Simulation summary

With r2SCAN, we obtain for Zr3Mn2Ga6 (space group No. 59) a volume of 17 Å³ per atom.
Calculations on SbSe2 (space group No. 12) with r2SCAN yield a volume of 29 Å³ per atom.
With r2SCAN+rVV10, we obtain for Ag2CdSnSeS3 (space group No. 8) a volume of 25 Å³ per atom.
With r2SCAN+rVV10, we obtain for Li2BaSiS4 (space group No. 121) a volume of 22 Å³ per atom.